When diffusion of interstitial F in Ta$_{4}$N$_{5}$ (I4/m) (on the way F takes a site of N and pushes that atom out, at the highest saddle for diffusion along [001], F next to 2 Ta and 2 N) is calculated with r2SCAN meta-GGA, the vibrational quantum of F for the lower of two modes orthogonal to the reaction coordinate (rigid host) is 69 meV and the vibrational quantum of F for the higher of two modes orthogonal to the reaction coordinate (rigid host) is 86 meV.